amorphous Ga_5Zn_1O_x | HISS (remark: a learned potential made the glass; larger cells give narrower gaps) | computed band gap counting localised tail states as part of the bands: 4.39 eV
In2O3 in the amorphous state | PBEsol on r²SCAN+rVV10 cells (remark: a learned potential made the glass) | computed tail-to-tail band gap: 0.56 eV